Computed values

[HSE06+BSE] LaScO4 [Cm]: reflectance R at λ = 589 nm = 13.45 %, real refractive index (589 nm) = 2.158
[TM] Zr3Ti3GaBiSb [P-6]: reflectance R at λ = 589 nm = 45.53 %, real refractive index (589 nm) = 2.895, extinction coefficient κ (λ = 589 nm) = 2.467, real refractive index (193 nm) = 1.842, extinction coefficient κ (λ = 193 nm) = 2.675
[r²SCAN] Cu2NiIn [Cmcm] (remark: doubtful: two programs disagree under PBEsol): reflectance R at λ = 589 nm = 57.99 %, extinction coefficient κ (λ = 589 nm) = 3.400
[LDA] silver aluminum disulfide [P3m1], Ca atom occupying an Ag lattice site, 25% Ca-doped: reflectance R at λ = 589 nm = 22.11 %, real refractive index (589 nm) = 2.768, extinction coefficient κ (λ = 589 nm) = 0.136, real refractive index (193 nm) = 2.164, extinction coefficient κ (λ = 193 nm) = 2.061
[PBEsol] IrSn4 [P4/nbm]: reflectance R at λ = 589 nm = 61.55 %, real refractive index (589 nm) = 3.520, extinction coefficient κ (λ = 589 nm) = 4.024, real refractive index (193 nm) = 0.777, extinction coefficient κ (λ = 193 nm) = 2.420
[PBEsol] TiAu4Zn3 [Cmmm]: reflectance R at λ = 589 nm = 63.20 %, real refractive index (589 nm) = 2.759, extinction coefficient κ (λ = 589 nm) = 3.983, real refractive index (193 nm) = 1.204, extinction coefficient κ (λ = 193 nm) = 1.786
[PBEsol] CuAu-type copper indium diselenide: reflectance R at λ = 589 nm = 28.59 %, real refractive index (589 nm) = 2.900, extinction coefficient κ (λ = 589 nm) = 1.017, real refractive index (193 nm) = 1.946, extinction coefficient κ (λ = 193 nm) = 1.911 [expt.: CuInSe2 (chalcopyrite, I-42d): refractive index = 2.8 (at 600 nm)]
[PBEsol] KIn2ClBr2 [I4/mmm], Ca atom occupying a K lattice site, site fraction 1/5: reflectance R at λ = 589 nm = 17.99 %, real refractive index (589 nm) = 2.419, extinction coefficient κ (λ = 589 nm) = 0.330, real refractive index (193 nm) = 1.486, extinction coefficient κ (λ = 193 nm) = 1.154
[mBEEF] Sr2TaNbO6 [Fm-3m]: reflectance R at λ = 589 nm = 57.87 %, real refractive index (589 nm) = 0.268, extinction coefficient κ (λ = 589 nm) = 0.968, real refractive index (193 nm) = 2.472, extinction coefficient κ (λ = 193 nm) = 0.953
[PBEsol] InGa4BAs6 [Pm]: reflectance R at λ = 589 nm = 41.51 %, real refractive index (589 nm) = 4.302, extinction coefficient κ (λ = 589 nm) = 1.143, real refractive index (193 nm) = 1.118, extinction coefficient κ (λ = 193 nm) = 2.600
[BEEF-vdW] hafnium trialuminide [Fmmm]: reflectance R at λ = 589 nm = 55.74 %, real refractive index (589 nm) = 5.118, real refractive index (193 nm) = 0.832, extinction coefficient κ (λ = 193 nm) = 2.807
[M06-2X] Se4TeO [C2]: reflectance R at λ = 589 nm = 23.54 %, extinction coefficient κ (λ = 589 nm) = 0.000, real refractive index (193 nm) = 2.373, extinction coefficient κ (λ = 193 nm) = 3.085
[PBEsol] Cu2HgGeTe2S2 [Fmm2]: reflectance R at λ = 589 nm = 34.44 %, real refractive index (589 nm) = 3.247, extinction coefficient κ (λ = 589 nm) = 1.332, real refractive index (193 nm) = 1.691, extinction coefficient κ (λ = 193 nm) = 1.980
[r²SCAN] Hf3TiP5 [Cm]: reflectance R at λ = 589 nm = 41.98 %, real refractive index (589 nm) = 3.163, extinction coefficient κ (λ = 589 nm) = 2.116, real refractive index (193 nm) = 1.833, extinction coefficient κ (λ = 193 nm) = 2.169
[PBEsol] GaAl3P4 [Pmm2], neutral Ga vacancy, -0.75% biaxial strain in the (100) plane (cubic {110}), 32-atom supercell (remark: doubtful: the moment doesn't fit the electron count, so bands are partly filled on this k-mesh): reflectance R at λ = 589 nm = 22.95 %, real refractive index (589 nm) = 2.834, extinction coefficient κ (λ = 589 nm) = 0.114, real refractive index (193 nm) = 1.211, extinction coefficient κ (λ = 193 nm) = 2.638
[r²SCAN] Pt6GaAl [P4/mmm]: reflectance R at λ = 589 nm = 60.01 %, real refractive index (589 nm) = 4.904, extinction coefficient κ (λ = 589 nm) = 3.768, real refractive index (193 nm) = 1.721, extinction coefficient κ (λ = 193 nm) = 1.605